compound, symmetry, system, functional, remark, result
CsFr₂H₃, "I4/mmm, no. 139", -, DFT-PBEsol, -, lowest optical phonon at the zone centre (negative if imaginary) 23.26 cm⁻¹; mean electronic relative permittivity 3.639; long-wavelength refractive index (mean over directions) 1.908; birefringence (extraordinary less ordinary index) -0.004
As₄MgSn₂Zn, "Pc, no. 7", on the lattice of MgZnGe2As4, PET-OMat-S (machine-learned potential), -, lowest optical phonon at the zone centre (negative if imaginary) 29.11 cm⁻¹
CoO₂Se₂Sr₂Zn, "P3m1, no. 156", -, HISS, not the ground state, lowest optical phonon at the zone centre (negative if imaginary) 55.44 cm⁻¹
Mo₄V, "R3̄m, no. 166", -, DFT-HSE06, -, lowest optical phonon at the zone centre (negative if imaginary) 220.4 cm⁻¹
B₂InN₂P, "I4̄m2, no. 119", -, vdW-DF2, -, lowest optical phonon at the zone centre (negative if imaginary) -226.1 cm⁻¹
TaCo2As2, P-3m1, on the lattice of TaCo2P2, PET-OMat-S (machine-learned potential), -, lowest optical phonon at the zone centre (negative if imaginary) 153.2 cm⁻¹
BHf₄N₃, "Pm3̄m, no. 221", -, DFT-r2SCAN, -, lowest optical phonon at the zone centre (negative if imaginary) 147.9 cm⁻¹
Ag₂CaGa₂Sr, "P3̄m1, no. 164", -, DFT-HSE06, -, lowest optical phonon at the zone centre (negative if imaginary) 64.93 cm⁻¹
Ge₂Pt, "Pnnm, no. 58", -2% biaxial strain in the (001) plane, DFT-r2SCAN, -, lowest optical phonon at the zone centre (negative if imaginary) 80.62 cm⁻¹
In₂K, "Imma, no. 74", -, PET-OMAD-S (machine-learned potential), -, lowest optical phonon at the zone centre (negative if imaginary) 53.05 cm⁻¹
MgIn2Se4, I-42m, +0.8% biaxial strain in the (110) plane, WC, -, lowest optical phonon at the zone centre (negative if imaginary) 62.76 cm⁻¹
AsGaIn₃P₃, "Amm2, no. 38", +2% biaxial strain in the (001) plane, DFT-r2SCAN, -, lowest optical phonon at the zone centre (negative if imaginary) 54.36 cm⁻¹